Calculated properties

orthorhombic YF3 (Pnma), Br on F's site, on the 4c site with 3 Y + 8 F neighbours at a mean 2.63 Å / HSE06 (remark: a further charge may be stable; the carriers may be the host's own; a charge may not be stable) / highest stable charge 4 e / lowest stable charge -4 e
monoclinic zirconium dioxide (No. 14), O_i-Nb_Zr complex, charge 0, spin 1/2, about C1 symmetry, nucleus: Nb with 7 O at 1.92 to 2.39 Å, part of the defect, 3.72 Å from the atom with the most spin / DD-PBE0 on HSE06 geometries (remark: transition-metal guests' couplings missed their lab check; this charge is never the stable one) / isotropic ⁹³Nb hyperfine coupling a -0.01 MHz / axial ⁹³Nb hyperfine coupling b (A∥ = a + 2b) 0.34 MHz
monoclinic HfO2 (P21/c), Os on Hf's site, charge 0, spin 1, about C1 symmetry, nucleus: O with 3 Hf at 2.07 to 2.13 Å, 2.71 Å from the atom with the most spin / HSE06 / principal ¹⁷O hyperfine value (smallest in size) -8.96 MHz / principal ¹⁷O hyperfine value (middle in size) -9.10 MHz / principal ¹⁷O hyperfine value (largest in size) -19.9 MHz / core-polarization part of the isotropic ¹⁷O hyperfine coupling 2.64 MHz
As2Se3 glass, one H2 molecule, at one cell's bottleneck, centred 2.2 Å from the nearest atom of the undisturbed glass, closest contact H to Se 2.59 Å / r2SCAN+rVV10 (remark: a learned potential made the glass; a lower path may be missing) / length of the hop over the barrier 3.0 Å / largest net move of an atom of the glass in the hop over the barrier 1.3 Å / barrier of that single hop from its shallower side (at coarser settings) 0.09 eV / barrier of that single hop from its deeper side (at coarser settings) 0.43 eV